First-principles data

Cd2 K2 Rb2 Si1 Sn1 (Amm2, No. 38) | PBEsol+D3 | energy relative to the composition-weighted average of RbKCdSn and RbKCdSi in their Amm2 forms 0.732 meV/atom